Crystal  Space group  Case  Method  Remark  Result
Ir1 La1 N1 Si1  P4/nmm  -  MACE-MPA-0 (machine-learned potential)  -  formation energy per atom -1.30 eV per atom
TaTi2Mo9  Immm  -  r2SCAN  -  average bond length from Ti to its 8 closest atoms 2.732 Å
Cr2InGaO8  Imm2  on the lattice of Mo2InGaO8  HSE06  doubtful  theoretical energy band gap 0.81 eV
Cu1 Ta1  Pnma  -  r2SCAN  -  volumetric mass density 13.62 g/cc; mean distance to the closest neighbouring atom 2.596 Å; a 5.371 Å; b-axis lattice constant 4.209 Å; c 5.273 Å; average distance from the Cu site to its 12 nearest neighbors 2.765 Å